Computed values

Formula, Space group, Method, Mean energy of a set of vacancies [eV]
Co5Ni7, Cmmm, DFT-r2SCAN, 1.65
YIn₂Pb, P4/mmm, DFT-r2SCAN, 0.59
FeAl, P4/mmm, DFT-r2SCAN, 1.61
Sr3Zn2Ga, C2/c, DFT-r2SCAN, 1.11